{"compound": "c-silicon", "system": "substitutional cadmium atom (Cd_Si), net charge 0, S = 1 spin state, roughly trigonal (C_3v)", "method": "DD-PBE0 on HSE06 geometries", "remark": "the ground state is unsure", "spin population summed over all Cd atoms [electrons]": 0.22, "spin population summed over all Si atoms [electrons]": 1.78}